Calculated properties

Crystal  Symmetry  System  Method  Remark  Result  experiment
NaLiNb2O6  R3  Mn substituting for Li, 1 in 4  DFT-PBEsol  doubtful: the moment doesn't fit the electron count, so bands are partly filled on this k-mesh  calculated maximum bandgap in the neighbourhood of the Fermi energy 1.076 eV; calculated energy separation between the highest filled and lowest empty states 0.000 eV  -
Au (gold)  Im-3m  (111) surface plane, 8.4 Å thick film  PBE+D3  -  density of states within about 0.2 eV of the Fermi energy 0.371 states/eV per atom  -
LiCaAlF6 (LiCAF)  P312  (11-20) surface plane, 10.0 Å thick film  PBE0@PBE  -  calculated E_gap 9.25 eV  bulk LiCaAlF6 (P-31c): optical gap = 10.7 eV (optical absorption edge)
(010) TaNb2N3 surface  Amm2  4.4 Å thick film  rev-vdW-DF2  -  WF 4.28 eV  -
AlSb  F-43m  (110) surface, 11.0 Å film  DFT-PBE  -  ionization potential 4.83 eV  ionisation energy = 5.22 eV (single crystal, (110) face, 2e+17 carriers per cm³, 300 K, p-type, photoemission threshold)
HfZrSe4  C2/m  sheet, 1 layer  DFT-PBEsol  -  ionization potential 5.50 eV  -
chalcopyrite silver aluminum telluride  -  Hg dopant on an Ag site, doped with 12.5% mercury  DFT-r2SCAN  -  unit-cell parameter a 6.460 angstrom; c-axis lattice parameter 11.96 angstrom; mean dopant–neighbour distance over the 4 closest atoms 2.959 angstrom; relative change in mean atomic volume 1.711 %  -
AlN  F-43m  (110) surface, 10.8 Å film  PBEsol+D3(BJ)  -  calculated E_gap 2.59 eV  bulk AlN (zinc blende, F-43m): band gap = 5.34 eV (indirect)
orthorhombic barium titanate  -  neutral Ti vacancy, 30-atom host supercell  DFT-PBEsol  -  net spin magnetic moment per cell 3.996 μ_B; largest local spin magnetic moment μ_spin 0.372 μ_B  -
rock-salt TiN  Fm-3m  (110) surface, 8.9 Å film  DFT (LDA)  -  calculated E_gap 0.00 eV  bulk TiN (rock-salt (B1), Fm-3m): band gap = 0 eV (a metal, no gap)
Cu (copper)  -  (001) surface plane, 14.5 Å thick film  DFT-PBEsol  -  density of states within about 0.2 eV of the Fermi energy 0.325 states/eV per atom  -
Ge2STe  Cm  neutral Ge vacancy (6-fold site), 36-atom supercell, elemental reference states  DFT-PBEsol  doubtful: it includes the strain energy of another functional's geometry  defect formation enthalpy ΔH_f 0.91 eV  -
(11-20) ScAlN2 surface  R3m  9.8 Å thick film  DFT-HSE06  -  EA 1.88 eV  -
Li2HfWO6  C2  -  DFT-PBE  -  volume per atom 12.6 Å^3/atom  -
(11-20) CuPt-ordered InAlP2 surface  R3m  4.0 Å thick film  DFT-PBE  -  ionization potential 5.71 eV  -
Ge3Si4  Imm2  P substituting for Si (site 6 of 8), 1 in 16  DFT-PBEsol  -  substitutional energy 0.23 eV  -